At the r2SCAN with half a core hole level, an O atom (neighbours Ga at 1.86 Å (which has 4 O), Zn at 2.07 Å (4 O), Zn at 2.19 Å (4 O), In at 2.20 Å (5 O); 2.89 Å from the defect) at an O vacancy (charge 0; the missing O was bonded to 1 In, 1 Ga and 2 Zn; nearest metals Zn at 1.8 Å, In at 1.9 Å, Zn at 1.9 Å, Ga at 2.5 Å and Zn at 3.4 Å) in amorphous In-Ga-Zn oxide (In:Ga:Zn = 1:1:2) (1 eV broadening, energy scale calibrated to ZnO's measured peak) (remark: not checked against measurements; a learned potential made the glass) shows a peak cross-section of the O K-edge absorption (1st of 2 peaks) of 1.33 Mb and a peak cross-section of the O K-edge absorption (2nd of 2 peaks) of 1.20 Mb.
At the LAK with a full core hole on r2SCAN geometries level, an O atom (neighbours Ga at 1.85 Å (which has 4 O), In at 2.06 Å (5 O), In at 2.14 Å (6 O)) in amorphous InGaZnO4 (cooled at 270 K/ps) (defect-free, quenched sample 5, 1 eV broadening, energy scale calibrated to ZnO's measured peak) (remark: not checked against measurements; a learned potential made the glass) shows a peak cross-section of the O K-edge absorption (1st of 3 peaks) of 0.88 Mb, a peak cross-section of the O K-edge absorption (2nd of 3 peaks) of 0.92 Mb and a peak cross-section of the O K-edge absorption (3rd of 3 peaks) of 0.38 Mb.
At the r2SCAN with a full core hole level, an O atom (neighbours In at 2.12 Å (which has 5 O), Zn at 2.15 Å (4 O), In at 2.17 Å (6 O), In at 2.29 Å (6 O)) in amorphous phase of In-Ga-Zn-O with 3:1:2 cation stoichiometry (defect-free quenched configuration #6, spectral broadening 1 eV, measured ZnO peak used as the energy calibration standard) (remark: not checked against measurements; a learned potential made the glass) shows a peak cross-section of the O K-edge absorption (1st of 2 peaks) of 1.13 Mb and a peak cross-section of the O K-edge absorption (2nd of 2 peaks) of 0.69 Mb.
According to r2SCAN with half a core hole, an O atom (neighbours In at 2.07 Å (which has 7 O), In at 2.20 Å (6 O), In at 2.22 Å (6 O), In at 2.44 Å (6 O)) in amorphous In-Ga-O with In:Ga = 2:1 (defect-free quenched configuration #8, spectral broadening 1 eV, measured ZnO peak used as the energy calibration standard) (remark: not checked against measurements; a learned potential made the glass) has a peak cross-section of the O K-edge absorption (1st of 3 peaks) of 1.00 Mb, a peak cross-section of the O K-edge absorption (2nd of 3 peaks) of 0.83 Mb and a peak cross-section of the O K-edge absorption (3rd of 3 peaks) of 1.03 Mb.
At the LAK with a full core hole on r2SCAN geometries level, an O atom (neighbours Ga at 1.94 Å (which has 4 O), Zn at 2.05 Å (4 O), Zn at 2.09 Å (5 O), Zn at 2.10 Å (5 O)) in amorphous Ga-Zn-O with Ga:Zn = 1:1 (defect-free quenched configuration #1, spectral broadening 1 eV, measured ZnO peak used as the energy calibration standard) (remark: not checked against measurements; a learned potential made the glass) shows a peak cross-section of the O K-edge absorption (1st of 4 peaks) of 1.05 Mb, a peak cross-section of the O K-edge absorption (2nd of 4 peaks) of 0.78 Mb, a peak cross-section of the O K-edge absorption (3rd of 4 peaks) of 0.54 Mb and a peak cross-section of the O K-edge absorption (4th of 4 peaks) of 0.50 Mb.
According to LAK with a full core hole on r2SCAN geometries, an O atom (neighbours Zn at 1.88 Å (which has 4 O), Zn at 1.91 Å (4 O), Zn at 1.95 Å (5 O); 2.32 Å from the defect) at an O vacancy (charge 0; the missing O was bonded to 2 Ga and 2 Zn; nearest metals Ga at 1.4 Å, Ga at 1.6 Å, Zn at 2.1 Å, Zn at 2.6 Å and Ga at 3.4 Å) in amorphous Ga-Zn-O with Ga:Zn = 2:1 (1 eV broadening, energies calibrated against the measured ZnO peak) (remark: not checked against measurements; a learned potential made the glass) has a peak cross-section of the O K-edge absorption (1st of 4 peaks) of 0.95 Mb, a peak cross-section of the O K-edge absorption (2nd of 4 peaks) of 0.53 Mb, a peak cross-section of the O K-edge absorption (3rd of 4 peaks) of 0.49 Mb and a peak cross-section of the O K-edge absorption (4th of 4 peaks) of 0.49 Mb.
At the r2SCAN with half a core hole level, an O atom (neighbours In at 2.04 Å (which has 5 O), Zn at 2.06 Å (5 O), Zn at 2.12 Å (4 O), In at 2.13 Å (5 O)) in amorphous In-Zn-O with In:Zn = 1:2 (defect-free quenched configuration #2, spectral broadening 1 eV, measured ZnO peak used as the energy calibration standard) (remark: not checked against measurements; a learned potential made the glass) shows a peak cross-section of the O K-edge absorption (1st of 3 peaks) of 0.86 Mb, a peak cross-section of the O K-edge absorption (2nd of 3 peaks) of 1.04 Mb and a peak cross-section of the O K-edge absorption (3rd of 3 peaks) of 0.54 Mb.
According to r2SCAN with a full core hole, an O atom (neighbours Ga at 1.85 Å (which has 4 O), Ga at 1.87 Å (4 O), In at 2.12 Å (5 O); 2.42 Å from the defect) at an O vacancy (charge +2; the missing O was bonded to 2 In and 1 Ga; nearest metals Ga at 2.1 Å, In at 2.2 Å, In at 2.3 Å, In at 3.2 Å and Zn at 3.3 Å) in amorphous phase of In-Ga-Zn-O with 3:1:1 cation stoichiometry (1 eV broadening, energies calibrated against the measured ZnO peak) (remark: not checked against measurements; a learned potential made the glass; includes a lasting rearrangement of the glass) has a peak cross-section of the O K-edge absorption (the only peak) of 1.12 Mb.
At the r2SCAN with half a core hole level, an O atom (neighbours Zn at 1.98 Å (which has 4 O), In at 2.11 Å (6 O), In at 2.18 Å (6 O), In at 2.19 Å (5 O); 2.28 Å from the defect) at an O vacancy (charge +2; the missing O was bonded to 3 In and 1 Zn; nearest metals In at 2.2 Å, In at 2.4 Å, In at 2.4 Å, Zn at 2.9 Å and Ga at 3.5 Å) in amorphous In-Ga-Zn oxide (In:Ga:Zn = 2:1:1) (1 eV broadening, energy scale calibrated to ZnO's measured peak) (remark: not checked against measurements; a learned potential made the glass; includes a lasting rearrangement of the glass) shows a peak cross-section of the O K-edge absorption (1st of 2 peaks) of 1.30 Mb and a peak cross-section of the O K-edge absorption (2nd of 2 peaks) of 1.22 Mb.
At the r2SCAN with a full core hole level, an O atom (neighbours Zn at 1.95 Å (which has 4 O), Zn at 2.04 Å (5 O), Zn at 2.05 Å (4 O), Zn at 2.11 Å (4 O); 1.92 Å from the defect) at an O vacancy (charge +2; the missing O was bonded to 4 Zn; nearest metals Zn at 1.9 Å, Zn at 2.0 Å, Zn at 2.1 Å, Zn at 2.5 Å and Zn at 2.9 Å) in amorphous In-Zn oxide (In:Zn = 1:5) (1 eV broadening, energy scale calibrated to ZnO's measured peak) (remark: not checked against measurements; a learned potential made the glass) shows a peak cross-section of the O K-edge absorption (1st of 2 peaks) of 1.24 Mb and a peak cross-section of the O K-edge absorption (2nd of 2 peaks) of 0.43 Mb.
At the r2SCAN with half a core hole level, an O atom (neighbours In at 2.05 Å (which has 4 O), In at 2.07 Å (5 O), In at 2.11 Å (5 O); 2.75 Å from the defect) at an O vacancy (charge 0; the missing O was bonded to 3 In; nearest metals In at 1.9 Å, In at 2.5 Å, In at 2.5 Å, In at 3.1 Å and In at 3.3 Å) in amorphous In-Zn oxide (In:Zn = 5:1) (1 eV broadening, energy scale calibrated to ZnO's measured peak) (remark: not checked against measurements; a learned potential made the glass; it may ionize in a larger cell) shows a peak cross-section of the O K-edge absorption (1st of 5 peaks) of 0.80 Mb, a peak cross-section of the O K-edge absorption (2nd of 5 peaks) of 1.00 Mb, a peak cross-section of the O K-edge absorption (3rd of 5 peaks) of 0.75 Mb, a peak cross-section of the O K-edge absorption (4th of 5 peaks) of 0.76 Mb and a peak cross-section of the O K-edge absorption (5th of 5 peaks) of 0.40 Mb.
At the r2SCAN with half a core hole level, an O atom (neighbours Zn at 1.96 Å (which has 4 O), Zn at 1.96 Å (4 O), Zn at 2.01 Å (4 O), Zn at 2.02 Å (4 O)) in amorphous Ga-Zn-O with Ga:Zn = 1:5 (defect-free quenched configuration #7, spectral broadening 1 eV, measured ZnO peak used as the energy calibration standard) (remark: not checked against measurements; a learned potential made the glass) shows a peak cross-section of the O K-edge absorption (1st of 3 peaks) of 0.95 Mb, a peak cross-section of the O K-edge absorption (2nd of 3 peaks) of 0.94 Mb and a peak cross-section of the O K-edge absorption (3rd of 3 peaks) of 0.58 Mb.
At the LAK with a full core hole on r2SCAN geometries level, an O atom (neighbours Ga at 1.83 Å (which has 4 O), Zn at 1.88 Å (4 O), In at 2.15 Å (6 O)) in amorphous In-Ga-Zn oxide (In:Ga:Zn = 1:4:1) (defect-free, quenched sample 8, 1 eV broadening, energy scale calibrated to ZnO's measured peak) (remark: not checked against measurements; a learned potential made the glass) shows a peak cross-section of the O K-edge absorption (1st of 4 peaks) of 1.10 Mb, a peak cross-section of the O K-edge absorption (2nd of 4 peaks) of 0.94 Mb, a peak cross-section of the O K-edge absorption (3rd of 4 peaks) of 0.92 Mb and a peak cross-section of the O K-edge absorption (4th of 4 peaks) of 0.38 Mb.
According to r2SCAN with a full core hole, an O atom (neighbours In at 2.09 Å (which has 6 O), In at 2.12 Å (6 O), In at 2.32 Å (6 O), In at 2.33 Å (5 O)) in amorphous phase of In-Ga-Zn-O with 3:2:1 cation stoichiometry (defect-free quenched configuration #8, spectral broadening 1 eV, measured ZnO peak used as the energy calibration standard) (remark: not checked against measurements; a learned potential made the glass) has a peak cross-section of the O K-edge absorption (1st of 3 peaks) of 1.07 Mb, a peak cross-section of the O K-edge absorption (2nd of 3 peaks) of 0.78 Mb and a peak cross-section of the O K-edge absorption (3rd of 3 peaks) of 0.35 Mb.
At the r2SCAN with a full core hole level, an O atom (neighbours Ga at 1.85 Å (which has 4 O), Ga at 1.87 Å (4 O), Ga at 1.95 Å (5 O); 3.12 Å from the defect) at an O vacancy (charge 0; the missing O was bonded to 3 Ga; nearest metals Ga at 1.6 Å, Ga at 1.7 Å, Ga at 1.8 Å, Ga at 3.2 Å and Ga at 3.4 Å) in am-Ga2O3 (1 eV broadening, energies calibrated against the measured ZnO peak) (remark: not checked against measurements; a learned potential made the glass) shows a peak cross-section of the O K-edge absorption (1st of 4 peaks) of 1.09 Mb, a peak cross-section of the O K-edge absorption (2nd of 4 peaks) of 0.76 Mb, a peak cross-section of the O K-edge absorption (3rd of 4 peaks) of 0.98 Mb and a peak cross-section of the O K-edge absorption (4th of 4 peaks) of 0.45 Mb.
At the r2SCAN with half a core hole level, an O atom (neighbours Ga at 1.87 Å (which has 4 O), Ga at 1.88 Å (5 O), Ga at 1.91 Å (5 O)) in amorphous In-Ga oxide (In:Ga = 1:5) (defect-free, quenched sample 7, 1 eV broadening, energy scale calibrated to ZnO's measured peak) (remark: not checked against measurements; a learned potential made the glass) shows a peak cross-section of the O K-edge absorption (1st of 3 peaks) of 1.03 Mb, a peak cross-section of the O K-edge absorption (2nd of 3 peaks) of 1.01 Mb and a peak cross-section of the O K-edge absorption (3rd of 3 peaks) of 0.95 Mb.